Ga5AlSn (P4/mmm, #123)
functional: r2SCAN meta-GGA
spectral extent of optical hyperbolicity: 0.00 eV
absorptive part ε_2 of the interband dielectric function averaged from 800 to 2500 nm: 113